compound, space group, theory, bulk modulus K [GPa]
ordered CdTe0.5S0.5, "I-42d, tetragonal", r²SCAN+rVV10, 52
VFe2O5, "P4122, tetragonal", r²SCAN+U, 148
FeHfP, "P-62m, hexagonal", r²SCAN, 185
FeKH4P4O14, "P-1, triclinic", r²SCAN+U+rVV10, 41
HfSr2S3, "P63/mmc, hexagonal", r²SCAN+rVV10, 81
CoLi5O4, "P2/c, monoclinic", r²SCAN, 113
Cr2V2O10BP, "C2, monoclinic", r²SCAN, 211
CuTiTaO5, P21/c, r²SCAN, 74
MoTiC2, "P63/mmc, hexagonal", GGA-PBEsol, 303
Ni2AlSi, Fm-3m, r²SCAN, 203
Fe10Ni7O24, "P-1, triclinic", r²SCAN, 184
Al3MnLi3O7, "Cm, monoclinic", r²SCAN+U, 156
Ta3FeO6F6, "P21/c, monoclinic", r²SCAN+U+rVV10, 31
Hg3As4O12Br2, "P-1, triclinic", r²SCAN+rVV10, 43
ReW, "Fd-3m, cubic", r²SCAN, 327
Ac2O2Se, P-3m1, r²SCAN+rVV10, 92
Ba4Ag2PbBi2Te4Se2, R-3m, r²SCAN+rVV10, 38
BeHgTe2, "I-42d, tetragonal", r²SCAN+rVV10, 52
ZrBr4, "P2/c, monoclinic", r²SCAN+rVV10, 13
FeNaO3, "C2/m, monoclinic", r²SCAN, 94
LuScTcAu, P4/nmm, GGA-PBEsol, 121
Mn4GaSb, P-6m2, r²SCAN, 77
IrCa3LiO6, "R-3c, rhombohedral", r²SCAN, 114
Ba3Bi2, R-3c, r²SCAN+rVV10, 22